DFT-r2SCAN predicts that a (001) slab of NbSc<sub>2</sub> [C2/m] (outermost layer Sc, subsurface ScNb) has an azimuthally averaged tensile surface stress of 1.9 N/m.
DFT-r2SCAN predicts that a (001) slab of NaHSeO<sub>4</sub> [P2<sub>1</sub>/c] (outermost layer Na, subsurface O) has an azimuthally averaged tensile surface stress of -0.1 N/m.
DFT-r2SCAN gives a (001) slab of Hf<sub>2</sub>Ba<sub>3</sub>O<sub>7</sub> [I4/mmm] (outermost layer O, subsurface Ba) an azimuthally averaged tensile surface stress of 1.5 N/m.
r2SCAN+rVV10 gives a (110) slab of PdNF [P-1] (outermost layer PdNF, subsurface PdNF) an azimuthally averaged tensile surface stress of 0.9 N/m.
r2SCAN+rVV10 gives a (001) slab of HfBa<sub>2</sub>S<sub>4</sub> [I4/mmm] (outermost layer S, subsurface Ba) an azimuthally averaged tensile surface stress of 0.6 N/m.
DFT-r2SCAN gives a (10-10) slab of Zr<sub>5</sub>Sb<sub>3</sub>S [P6<sub>3</sub>/mcm] (outermost layer Sb, subsurface Zr) an azimuthally averaged tensile surface stress of 3.1 N/m.
DFT-r2SCAN gives a (101) slab of L10 AuCu [P4/mmm] (outermost layer AuCu, subsurface AuCu) an azimuthally averaged tensile surface stress of 2.8 N/m.
DFT-r2SCAN gives the (10-10) surface of TbPtIn [P-62m] (ending in Tb over Pt) an azimuthally averaged tensile surface stress of 1.0 N/m.
DFT-r2SCAN gives a (010) slab of Al<sub>2</sub>FeMn [Pmmm] (outermost layer half a plane of Al, subsurface MnFe) an azimuthally averaged tensile surface stress of 1.9 N/m.
DFT-r2SCAN gives a (0001) slab of HfScN<sub>2</sub> [R-3m] (outermost layer half a plane of Sc, subsurface N) an azimuthally averaged tensile surface stress of 0.0 N/m.
DFT-r2SCAN predicts that the (001) surface of TmAu3 [Pmmn] (ending in 2 Au over TmAu) has an azimuthally averaged tensile surface stress of 2.1 N/m.
r2SCAN+rVV10 predicts that a (010) slab of In<sub>2</sub>Sr<sub>3</sub>P<sub>4</sub> [Pnnm] (outermost layer Sr, subsurface P) has an azimuthally averaged tensile surface stress of 0.2 N/m.
DFT-r2SCAN gives a (100) slab of bcc Al (outermost layer half a plane of Al, subsurface Al) an azimuthally averaged tensile surface stress of 1.7 N/m.
DFT-r2SCAN gives a (103) slab of Ni<sub>2</sub>YSi<sub>2</sub> [I4/mmm] (outermost layer Ni, subsurface Si) an azimuthally averaged tensile surface stress of 0.6 N/m.
DFT-r2SCAN predicts that the (101) surface of ScNiSi [Pnma] (ending in Sc2Si over Ni) has an azimuthally averaged tensile surface stress of 0.5 N/m.
r2SCAN+rVV10 predicts that a (101) slab of HfBaTe<sub>3</sub> [Pnma] (outermost layer half a plane of Te, subsurface Ba) has an azimuthally averaged tensile surface stress of 0.4 N/m.
DFT-r2SCAN predicts that a (100) slab of Co<sub>3</sub>Ni<sub>2</sub>O<sub>8</sub> [C2/m] (outermost layer Ni, subsurface 2 O) has an azimuthally averaged tensile surface stress of -0.8 N/m.
DFT-r2SCAN gives a (110) slab of Cr<sub>4</sub>NiCuSe<sub>8</sub> [F-43m] (outermost layer half a plane of Cr<sub>2</sub>Se<sub>4</sub>, subsurface CuNiCr<sub>2</sub>Se<sub>4</sub>) an azimuthally averaged tensile surface stress of 0.1 N/m.
DFT-r2SCAN predicts that a (103) slab of Sn<sub>2</sub>AuLi<sub>2</sub> [I4<sub>1</sub>/amd] (outermost layer Li, subsurface Li and AuSn<sub>2</sub>) has an azimuthally averaged tensile surface stress of 0.1 N/m.
DFT-r2SCAN predicts that a (011) slab of La<sub>5</sub>N<sub>4</sub>F [Immm] (outermost layer half a plane of F, subsurface La) has an azimuthally averaged tensile surface stress of 1.4 N/m.
DFT-r2SCAN gives the (10-11) surface of Sc4IrCu2Al [R-3m] (ending in half a plane of Al over Sc) an azimuthally averaged tensile surface stress of 1.0 N/m.
DFT-r2SCAN gives the (101) surface of Ti2MoC2 [C2/m] (ending in Ti2MoC2 over Ti2MoC2) an azimuthally averaged tensile surface stress of 5.2 N/m.
DFT-r2SCAN predicts that a (101) slab of BeMgSe<sub>2</sub> [I-42d] (outermost layer half a plane of Se, subsurface Mg) has an azimuthally averaged tensile surface stress of 0.4 N/m.
DFT-r2SCAN predicts that a (010) slab of WTi [P2<sub>1</sub>/m] (outermost layer WTi, subsurface WTi) has an azimuthally averaged tensile surface stress of 2.1 N/m.
DFT-r2SCAN gives a (0001) slab of Sn<sub>2</sub>Mo [P6<sub>2</sub>22] (outermost layer half a plane of Sn, subsurface Sn) an azimuthally averaged tensile surface stress of 0.2 N/m.
DFT-r2SCAN predicts that a (101) slab of Ni<sub>3</sub>Ge [I4/mmm] (outermost layer half a plane of Ge, subsurface Ni) has an azimuthally averaged tensile surface stress of 2.1 N/m.
DFT-r2SCAN gives a (101) slab of AuRh<sub>4</sub>Mg<sub>5</sub> [P4/mmm] (outermost layer half a plane of MgAu, subsurface MgRh) an azimuthally averaged tensile surface stress of 1.5 N/m.
DFT-r2SCAN gives the (001) surface of NdPdSn [Pnma] (ending in PdSn over Nd) an azimuthally averaged tensile surface stress of 1.2 N/m.
r2SCAN+U gives a (100) slab of MnCuO<sub>2</sub> [C2/m] (outermost layer O, subsurface CuMn) an azimuthally averaged tensile surface stress of 0.4 N/m.
DFT-r2SCAN gives a (100) slab of AlHo<sub>2</sub> [Pnma] (outermost layer Ho, subsurface Ho and Al) an azimuthally averaged tensile surface stress of 1.0 N/m.
DFT-r2SCAN predicts that a (101) slab of Ir<sub>2</sub>Si [Pnma] (outermost layer Si, subsurface Ir) has an azimuthally averaged tensile surface stress of 3.7 N/m.
DFT-r2SCAN predicts that a (10-10) slab of Pb<sub>3</sub>NiLa<sub>5</sub> [P6<sub>3</sub>/mcm] (outermost layer Pb, subsurface La) has an azimuthally averaged tensile surface stress of 0.8 N/m.